Calculated properties

Q: What does rev-vdW-DF2 give for cyclo[C(CH₂CH₃)CH₂CH₂CH₂CHCH]* on Ru(101̄1)?
A: The net QTAIM charge on the adsorbate is -0.38 e, the ΔΦ upon adsorption (1 adsorbate per 0.93 nm²) is -1.28 eV and the wavenumber of the stiffest harmonic adsorbate mode is 3007 1/cm.

Task: estimate the rev-vdW-DF2 result for BHOC(CH3)(CHC(CH3)(O)) adsorbed on Mo(321).
Answer: net QTAIM charge on the adsorbate -1.64 e, ΔΦ upon adsorption (1 adsorbate per 1.11 nm²) -0.32 eV and wavenumber of the stiffest harmonic adsorbate mode 3082 1/cm